Simulation summary

Crystal & Symmetry & Case & Theory & Remark & Surface energy [J/m2] \\
\hline
Ti3Mo5 & C2/m & (010) surface, 11.2 Å film & HSE06 hybrid DFT & doubtful: it includes the strain energy of another functional's geometry & 2.62 \\